Computed values

## BaZrO3 (I4/mcm), Bi dopant on a Zr site (BiZr), 1/8 substitution
DD-r2SCANH results
theoretical gap between filled and empty levels: 0.000 eV